Compound	Theory	Shortest I–Hf bond length between adsorbate and surface [Å]	F–Si bond distance in the adsorbate [Å]	Si–I bond distance in the adsorbate [Å]
SiF3I/HfSi(210) adsorption system (Si-terminated surface, crystal axes chosen so that b < c < a)	rev-vdW-DF2	3.04	1.58	2.46